First-principles data

Crystal & Space group & System & Functional & Result \\
\hline
W3Ge2Si4 & Fmm2 & +2.4% uniaxial strain along [010] & PBEsol & atomic volume 14.2 Å³ per atom \\
monoclinic YScTa2O8 & P2 & +1.6% biaxial strain in the (001) plane, other dimensions held & AM05 & strain energy per atom 6.210 meV/atom; average of the two in-plane principal stresses (tension taken as positive) 5.069 GPa \\